When gaseous FeCl(CO)4 (name: tetracarbonylchloroiron) is calculated with ωB97X-D3(BJ), the largest C-Fe-Cl angle is 152 degrees.